Co3Sn7(1 1 1) slab [Im-3m], spin-unpolarized by r2SCAN → electron work function 4.24 eV
rhombohedral Bi [R-3m], (0001) surface by r2SCAN+D4 → electron work function 4.06 eV [experimental value: Bi (rhombohedral, R-3m): work function = 4.34 eV]
Hf5Zr3N2(0 3 1) slab [Ibam] by r2SCAN → electron work function 3.40 eV
AuZnAl(3 1 1) slab [Fddd] by r2SCAN → electron work function 4.17 eV
Zr2GeN(21-30) slab [P6_3/mmc] by PBEsol → electron work function 3.34 eV
Zr3C2N(10-13) slab [P-3m1] by r2SCAN → electron work function 3.30 eV
Re3Pd [P63/mmc], (11-20) surface by r2SCAN → electron work function 4.56 eV
SrPdAl6(1 0 1) slab [P4/mmm] by r2SCAN → electron work function 3.30 eV